{"formula": "Ac1 H2 O6 Pu1", "sg": "P-1, triclinic", "xc": "r2SCAN+U", "Pu-projected spin moment magnitude from a calculation with spin-orbit coupling [μB]": 0.95}
{"formula": "Cr1 Fe1 Nb1 Ta1", "sg": "P4mm, tetragonal", "xc": "DFT-r2SCAN", "Ta-projected spin moment magnitude from a calculation with spin-orbit coupling [μB]": 0.27, "Nb-projected spin moment magnitude from a calculation with spin-orbit coupling [μB]": 0.33, "Cr-projected spin moment magnitude from a calculation with spin-orbit coupling [μB]": 0.45, "Fe-projected spin moment magnitude from a calculation with spin-orbit coupling [μB]": 1.68, "net spin moment with SOC [μB per formula unit]": 1.07}
{"formula": "CrSn2F6", "sg": "C2/c", "xc": "r2SCAN+U+rVV10", "Cr-projected spin moment magnitude from a calculation with spin-orbit coupling [μB]": 3.12, "net spin moment with SOC [μB per formula unit]": 4.00}
{"formula": "Ag2 Mn1 Te3", "sg": "C2/c, monoclinic", "xc": "r2SCAN+rVV10", "Mn-projected spin moment magnitude from a calculation with spin-orbit coupling [μB]": 3.96, "Te-projected spin moment magnitude from a calculation with spin-orbit coupling [μB]": 0.13, "net spin moment with SOC [μB per formula unit]": 3.54}
{"formula": "B2 F10 H1 Yb1", "sg": "P2_1/m, monoclinic", "xc": "DFT-r2SCAN", "Yb-projected spin moment magnitude from a calculation with spin-orbit coupling [μB]": 0.89, "net spin moment with SOC [μB per formula unit]": 0.92}
{"formula": "F7 In3 Np1", "sg": "Cm, monoclinic", "xc": "r2SCAN+U", "Np-projected spin moment magnitude from a calculation with spin-orbit coupling [μB]": 2.45, "net spin moment with SOC [μB per formula unit]": 2.87}
{"formula": "Ca2MgIr2", "sg": "Immm", "xc": "DFT-r2SCAN", "Ir-projected spin moment magnitude from a calculation with spin-orbit coupling [μB]": 0.00, "net spin moment with SOC [μB per formula unit]": 0.00}
{"formula": "Ni4 Ru1 W1", "sg": "F-43m, cubic", "xc": "DFT-r2SCAN", "Ni-projected spin moment magnitude from a calculation with spin-orbit coupling [μB]": 0.44, "Ru-projected spin moment magnitude from a calculation with spin-orbit coupling [μB]": 0.52, "net spin moment with SOC [μB per formula unit]": 1.96}
{"formula": "O10 Pu3 U2", "sg": "C2/m, monoclinic", "xc": "r2SCAN+U", "U-projected spin moment magnitude from a calculation with spin-orbit coupling [μB]": 1.47, "Pu-projected spin moment magnitude from a calculation with spin-orbit coupling [μB]": 3.58, "net spin moment with SOC [μB per formula unit]": 15.36}
{"formula": "Eu1 Ir1 Sn2", "sg": "Cmcm, orthorhombic", "xc": "DFT-r2SCAN", "Eu-projected spin moment magnitude from a calculation with spin-orbit coupling [μB]": 6.72}
{"formula": "Hg3Ni3PdO8", "sg": "C2/m", "xc": "r2SCAN+U", "Ni-projected spin moment magnitude from a calculation with spin-orbit coupling [μB]": 1.67}
{"formula": "Cs1 F6 Rh1 Tl1", "sg": "P312, trigonal", "xc": "DFT-r2SCAN", "Rh-projected spin moment magnitude from a calculation with spin-orbit coupling [μB]": 0.39}
{"formula": "FeCo2Ir", "sg": "Fm-3m", "xc": "DFT-r2SCAN", "Fe-projected spin moment magnitude from a calculation with spin-orbit coupling [μB]": 3.13, "Co-projected spin moment magnitude from a calculation with spin-orbit coupling [μB]": 2.12, "Ir-projected spin moment magnitude from a calculation with spin-orbit coupling [μB]": 0.91, "net spin moment with SOC [μB per formula unit]": 8.00}
{"formula": "InRuI6", "sg": "C2", "xc": "r2SCAN+rVV10", "Ru-projected spin moment magnitude from a calculation with spin-orbit coupling [μB]": 0.71, "net spin moment with SOC [μB per formula unit]": 0.97}
{"formula": "Ac1 As1 N1 Rh1", "sg": "P4/nmm, tetragonal", "xc": "DFT-r2SCAN", "Rh-projected spin moment magnitude from a calculation with spin-orbit coupling [μB]": 0.24, "net spin moment with SOC [μB per formula unit]": 0.32}
{"formula": "Sc2I3Br", "sg": "C2/m", "xc": "r2SCAN+rVV10", "Sc-projected spin moment magnitude from a calculation with spin-orbit coupling [μB]": 0.59}
{"formula": "Fe1 Mg1 Sn4", "sg": "I4/mcm, tetragonal", "xc": "DFT-r2SCAN", "Fe-projected spin moment magnitude from a calculation with spin-orbit coupling [μB]": 2.45}
{"formula": "Eu1 O6 Ra2 W1", "sg": "Fm-3m, cubic", "xc": "DFT-r2SCAN", "Eu-projected spin moment magnitude from a calculation with spin-orbit coupling [μB]": 6.40, "net spin moment with SOC [μB per formula unit]": 6.96}
{"formula": "Na2MnHf2Te6", "sg": "C2/m", "xc": "r2SCAN+rVV10", "Mn-projected spin moment magnitude from a calculation with spin-orbit coupling [μB]": 4.45}
{"formula": "Cr1 Ga2 Np1 O8", "sg": "Cmmm, orthorhombic", "xc": "DFT-r2SCAN", "Cr-projected spin moment magnitude from a calculation with spin-orbit coupling [μB]": 1.68, "Np-projected spin moment magnitude from a calculation with spin-orbit coupling [μB]": 1.00}
{"formula": "Na2LiNpI6", "sg": "R3", "xc": "r2SCAN+rVV10", "Np-projected spin moment magnitude from a calculation with spin-orbit coupling [μB]": 3.72, "net spin moment with SOC [μB per formula unit]": 3.89}
{"formula": "Fe1 Ni4 Pt1", "sg": "C2/m, monoclinic", "xc": "DFT-r2SCAN", "Fe-projected spin moment magnitude from a calculation with spin-orbit coupling [μB]": 3.20, "Ni-projected spin moment magnitude from a calculation with spin-orbit coupling [μB]": 0.80, "Pt-projected spin moment magnitude from a calculation with spin-orbit coupling [μB]": 0.39, "net spin moment with SOC [μB per formula unit]": 6.38}
{"formula": "MnAg2Au", "sg": "I-4m2", "xc": "DFT-r2SCAN", "Mn-projected spin moment magnitude from a calculation with spin-orbit coupling [μB]": 4.34}
{"formula": "Gd1 Mo2 O9 Sb1", "sg": "C2/c, monoclinic", "xc": "DFT-r2SCAN", "Gd-projected spin moment magnitude from a calculation with spin-orbit coupling [μB]": 6.86, "net spin moment with SOC [μB per formula unit]": 6.97}